Formula	Symmetry	Case	Functional	Remark	Result
ordered Ba0.5Ca0.5SnO3	Pmn2_1	O-site S (SO) (site 1 of 4), substitution level 1/24	HSE06 hybrid DFT	doubtful: it includes the strain energy of another functional's geometry	ΔE_sub 3.96 eV
cubic perovskite O3SrTi	-	O-site C (CO), substitution level 1/24	r2SCAN meta-GGA	doubtful	maximum atom-resolved spin moment 1.031 Bohr magnetons
DyNi2Ge2	I4/mmm	-	GGA-PBEsol	-	total magnetic moment per atom 0.97 μB/atom
β-O2Se	-	Se-site vanadium (site 2 of 2), substitution level 1/8	r2SCAN+rVV10	-	total spin magnetic moment of the cell 1 Bohr magnetons